DFT results

crystal  case  method  remark  result
[Sn(C$_{2}$H$_{4}$NO$_{2}$)$_{2}$(OH)$_{2}$] in water  distorted octahedral, singlet, ligand bound by 2 amine N and 2 carboxyl O; ligand, in any protonation state: glycinate  B3LYP-D4/C-PCM with no outer waters  -  O-H bond length of the most positive H 0.970 Å; zero-point energy 439.5 kJ/mol; coordination number of Sn 6
aqueous [Fe(C5H7O2)2(H2O)2]⁺  octahedral, sextet, ligand bound by 4 carbonyl O; ligand, in any protonation state: acetylacetonate  B3LYP-D4/C-PCM with no outer waters  -  O-H bond length of the most positive H 0.972 Å; zero-point energy 714.3 kJ/mol; coordination number of Fe 6
[WO$_{2}$(C$_{2}$H$_{2}$O$_{3}$)(OH)$_{2}$]2- (solvent: water)  distorted octahedral, singlet, ligand bound by 1 alcohol O and 1 carboxyl O; ligand, in any protonation state: glycolate  B3LYP-D4/C-PCM with no outer waters  -  O-H bond length of the most positive H 0.968 Å; zero-point energy 200.8 kJ/mol; coordination number of W 6
aqueous [LaBr(H2O)7]²⁺  square antiprismatic, singlet  B3LYP-D4/C-PCM with no outer waters  -  O-H bond length of the most positive H 0.970 Å; zero-point energy 434.1 kJ/mol; coordination number of La 8
aqueous [WO(C6H4O2)(C6H5O2)2]  distorted octahedral, singlet, ligand bound by 4 phenolic O and 1 phenolic OH, protonated at coordinated phenolic O and phenolic O; ligand, in any protonation state: catecholate  B3LYP-D4/C-PCM with no outer waters  -  O-H bond length of the most positive H 0.972 Å; zero-point energy 758.3 kJ/mol; coordination number of W 6
aqueous [Cu(H2O2)(O2)(H2O)4]⁺  octahedral, triplet, ligand bound by 1 O and 1 OH, protonated at O and coordinated O; ligand, in any protonation state: peroxide  B3LYP-D4/C-PCM with no outer waters  a ligand is largely a radical, so the oxidation state is only formal  O-H bond length of the most positive H 0.976 Å; zero-point energy 344.0 kJ/mol; coordination number of Cu 6
aqueous species Co(C$_{2}$H$_{4}$NO$_{2}$)$_{2}$(H$_{2}$O)$_{2}$⁺  octahedral, singlet, ligand bound by 2 amine N and 2 carboxyl O; ligand, in any protonation state: glycinate  B3LYP-D4/C-PCM with no outer waters  -  O-H bond length of the most positive H 0.973 Å; zero-point energy 515.6 kJ/mol; coordination number of Co 6
aqueous species Zr(C$_{2}$H$_{4}$NO$_{2}$)(OH)$_{2}$(H$_{2}$O)$_{3}$⁺  pentagonal bipyramidal, singlet, ligand bound by 1 amine N and 1 carboxyl O; ligand, in any protonation state: glycinate  B3LYP-D4/C-PCM with no outer waters  -  O-H bond length of the most positive H 0.971 Å; zero-point energy 442.7 kJ/mol; coordination number of Zr 7
[Ta(C$_{2}$O$_{4}$)$_{2}$(OH)$_{2}$(H$_{2}$O)]- (solvent: water)  pentagonal bipyramidal, singlet, ligand bound by 4 carboxyl O; ligand, in any protonation state: oxalate  B3LYP-D4/C-PCM with no outer waters  -  O-H bond length of the most positive H 0.972 Å; zero-point energy 275.1 kJ/mol; coordination number of Ta 7
[Ru(NH$_{3}$)$_{4}$(H$_{2}$O)$_{2}$]⁴⁺ in the aqueous phase  octahedral structure, 2S + 1 = 3  B3LYP-D4/C-PCM with no outer waters  -  O-H bond length of the most positive H 0.977 Å; zero-point energy 550.1 kJ/mol; coordination number of Ru 6
aqueous [Ce(C3H6NO3)(H2O)6]²⁺  capped square antiprismatic, doublet, ligand bound by 1 alcohol OH, 1 amine N and 1 carboxyl O, protonated at coordinated alcohol O; ligand, in any protonation state: L-serinate  B3LYP-D4/C-PCM with no outer waters  -  O-H bond length of the most positive H 0.971 Å; zero-point energy 638.9 kJ/mol; coordination number of Ce 9
[WOF$_{4}$(H$_{2}$O)]- (solvent: water)  distorted octahedral, S = 1/2  B3LYP-D4/C-PCM with no outer waters  -  O-H bond length of the most positive H 0.972 Å; zero-point energy 91.6 kJ/mol; coordination number of W 6
[TiO(C$_{2}$H$_{4}$O$_{2}$)$_{2}$(H$_{2}$O)$_{3}$]2+ in water  distorted octahedral, singlet, ligand bound by 2 carboxyl O, protonated at carboxyl O ×2; ligand, in any protonation state: acetate  B3LYP-D4/C-PCM with no outer waters  -  O-H bond length of the most positive H 0.972 Å; zero-point energy 535.6 kJ/mol; coordination number of Ti 6
[BaF(OH)(H$_{2}$O)$_{4}$] in water  roughly pentagonal pyramidal, singlet  B3LYP-D4/C-PCM with no outer waters  -  O-H bond length of the most positive H 0.970 Å; zero-point energy 275.6 kJ/mol; coordination number of Ba 6
aqueous species Fe(C$_{4}$H$_{2}$O$_{4}$)(H$_{2}$O)$_{4}$⁺  octahedral, sextet, ligand bound by 2 carboxyl O; ligand, in any protonation state: maleate  B3LYP-D4/C-PCM with no outer waters  -  O-H bond length of the most positive H 0.973 Å; zero-point energy 417.0 kJ/mol; coordination number of Fe 6